1. N on O's site near the interface of amorphous HfO2 on amorphous InGa3Zn2O8, 1.1 Å into the amorphous HfO2 from interface 1, at a site bonded to 3 Hf: HISS (remark: one site in one model; includes a wider rearrangement of the stack; not converged with the cell's size; the same calculation in HSE06 missed its lab check) ε(+5/+4) − E_VBM, a-InGa3Zn2O8 2.50 eV, ε(+4/-1) − E_VBM, a-InGa3Zn2O8 3.09 eV